First-principles data

Mn3FeNiBi2 [Ima2] | r2SCAN meta-GGA | elastic shear modulus 34 GPa | Young's modulus (Y) 86 GPa
Ac3Si6N11 [P4bm] | r2SCAN meta-GGA | elastic shear modulus 106 GPa | Young's modulus (Y) 262 GPa
MgBe2N2 [P-3m1] | r2SCAN meta-GGA | elastic shear modulus 181 GPa | Young's modulus (Y) 416 GPa
K8Zn4Ge4O17 [P21] | r2SCAN meta-GGA | elastic shear modulus 27 GPa | Young's modulus (Y) 71 GPa
K2VO8P2 [P4bm] | r²SCAN+U | elastic shear modulus 33 GPa | Young's modulus (Y) 83 GPa
La3WO6Cl3 [P63/m] | r²SCAN+rVV10 | elastic shear modulus 56 GPa | Young's modulus (Y) 142 GPa
Hf7PdO16 [P1] | r2SCAN meta-GGA | elastic shear modulus 101 GPa | Young's modulus (Y) 254 GPa
Li2NiSn [F-43m] | r²SCAN+rVV10 | elastic shear modulus 42 GPa | Young's modulus (Y) 105 GPa
CoThGeN [P4/nmm] | r2SCAN meta-GGA | elastic shear modulus 50 GPa | Young's modulus (Y) 129 GPa
Ni8GaSi15 [F-43m] | r2SCAN meta-GGA | elastic shear modulus 67 GPa | Young's modulus (Y) 176 GPa
D022 VAl3 [I4/mmm] | r2SCAN meta-GGA | elastic shear modulus 111 GPa | Young's modulus (Y) 260 GPa
Sc2RuPt [Fm-3m] | r2SCAN meta-GGA | elastic shear modulus 69 GPa | Young's modulus (Y) 181 GPa
CuNi2Nb [I4/mmm] | r2SCAN meta-GGA | elastic shear modulus 65 GPa | Young's modulus (Y) 178 GPa
La2O3 [P63mc] | r2SCAN meta-GGA | elastic shear modulus 28 GPa | Young's modulus (Y) 77 GPa
Ta3HfSi2 [Cmmm] | r2SCAN meta-GGA | elastic shear modulus 127 GPa | Young's modulus (Y) 316 GPa
SnAl2ZnAs4 [I-4] | r²SCAN+rVV10 | elastic shear modulus 40 GPa | Young's modulus (Y) 101 GPa
Ta2Nb2BiSe [Pmma] | r2SCAN meta-GGA | elastic shear modulus 25 GPa | Young's modulus (Y) 66 GPa
Ru4Ba5O15 [R-3m] | r2SCAN meta-GGA | elastic shear modulus 57 GPa | Young's modulus (Y) 147 GPa
Ga2Zr5Sc3C5Br [R3m] | r2SCAN meta-GGA | elastic shear modulus 91 GPa | Young's modulus (Y) 221 GPa
Mo5O12 [P213] | r²SCAN+U | elastic shear modulus 27 GPa | Young's modulus (Y) 69 GPa
WCa2TeO8 [P2/c] | r2SCAN meta-GGA | elastic shear modulus 41 GPa | Young's modulus (Y) 108 GPa
Cu3TlS2 [P-3m1] | r²SCAN+rVV10 | elastic shear modulus 12 GPa | Young's modulus (Y) 32 GPa
Be2MgY2Si2O10 [P21/c] | r2SCAN meta-GGA | elastic shear modulus 99 GPa | Young's modulus (Y) 247 GPa
AlCu2Sr2 [Immm] | r2SCAN meta-GGA | elastic shear modulus 20 GPa | Young's modulus (Y) 50 GPa
Ge (germanium) [Cmcm] | r²SCAN+rVV10 | elastic shear modulus 42 GPa | Young's modulus (Y) 104 GPa; vs lab value: Ge (Fd-3m): shear modulus 54.6 GPa, Young's modulus 131.7 GPa (298 K)
PbPt2Sb [Pmmn] | r2SCAN meta-GGA | elastic shear modulus 34 GPa | Young's modulus (Y) 92 GPa
NiAl2TiO6 [R3] | r²SCAN+U | elastic shear modulus 124 GPa | Young's modulus (Y) 315 GPa
CuIr4B3 [I4/mcm] | DFT (PBEsol) | elastic shear modulus 45 GPa | Young's modulus (Y) 129 GPa
Th3P4-type hafnium(IV) nitride | DFT (PBEsol) | elastic shear modulus 147 GPa | Young's modulus (Y) 370 GPa
Ca2Hf3Ge4 [Pnma] | r2SCAN meta-GGA | elastic shear modulus 54 GPa | Young's modulus (Y) 134 GPa
ZnIn2S4 (indium zinc sulfide) [I-4] | r²SCAN+rVV10 | elastic shear modulus 21 GPa | Young's modulus (Y) 54 GPa
WLa2O6 [P-62c] | r²SCAN+U | elastic shear modulus 55 GPa | Young's modulus (Y) 144 GPa